Calculated properties

Calculations on the gas-phase dissociation OsF5 → OsF4 + F with PBE0-D3(BJ)//ωB97X-D3(BJ) (remark: not checked against measurements; a ground state's spin is unsure) yield a D_0 of 3.11 eV. Calculations on a Si atom (bonded to 2 Cl, and to O of the surface) of intact adsorbed SiCl2 on α-cristobalite SiO<sub>2</sub>(101) surface with 4.9 single silanol groups per nm² (coverage 0.61 per nm²) with r2SCAN on r2SCAN+rVV10 geometries (remark: at best metastable, as a reacted form is lower) yield a ground-state QTAIM charge of Si of 1.54 e, a Bader atomic charge q(Si) in the core-hole final state, hole charge counted of 1.50 e and a ΔN<sub>Bader</sub> of the adsorbate (core-hole state minus ground state, overestimates charge transfer) of 0.24. With LAK with a full core hole on r2SCAN geometries, we obtain for an O atom (neighbours Ga at 1.82 Å (which has 4 O), In at 2.19 Å (5 O), In at 2.22 Å (5 O)) in reduced-density amorphous InGaZnO<sub>4</sub> (ρ = 4.75 g cm⁻³) (defect-free, quenched sample 4, 1 eV broadening, energy scale calibrated to ZnO's measured peak) (remark: such values missed their lab check; a learned potential made the glass) a X-ray absorption onset E<sub>onset</sub> at the O K edge (0.25 Mb criterion) of 531.54 eV, a centre of gravity of the oxygen K-edge X-ray absorption spectrum over 528–548 eV of 538.23 eV, a location of the 1st of 4 maxima in the O K-edge absorption cross-section of 532.7 eV, an energy of the 2nd of 4 maxima in the oxygen K-edge X-ray absorption spectrum of 535.6 eV, an O K-edge absorption peak energy (3rd of 4 peaks) of 542.7 eV and an energy position of peak 4 of 4 in the O K-edge X-ray absorption near-edge structure of 546.0 eV. With harmonic transition-state theory on rev-vdW-DF2, we obtain for the MoO<sub>2</sub>(C<sub>2</sub>H<sub>5</sub>)I* fragmentation step giving MoO<sub>2</sub>I* + C<sub>2</sub>H<sub>5</sub>* on an Mo(110) slab (remark: this method missed its lab check on barriers) a log10 of the forward rate constant in s⁻¹ at 200 °C of 8.1, a log10 of the forward rate constant in s⁻¹ at 300 °C of 8.9 and a log10 of the forward rate constant in s⁻¹ at 400 °C of 9.5.